First-principles data

compound  space group  system  functional  remark  change in relaxed ideal work of fracture per H atom (energy at the new surface minus that in the bulk, negative if embrittling) [eV]  relative change in relaxed W_sep vs. the pure crystal [%]  relaxed cleavage energy (sum over both faces) [J/m^2]
AlN  P63mc, no. 186  (10-10) cleavage through a layer of interstitial H, wurtzite-type, 2 H per planar primitive cell (12.95 at./nm²), electrically neutral cell, fracture through the 1.79 Å gap between atomic planes, Al and N in the outermost layer of each face  r2SCAN+rVV10 on r2SCAN geometries  not checked against measurements; may depend on the slab's thickness; the guests' form in the crystal is probably only metastable  -2.21  -87.5  0.657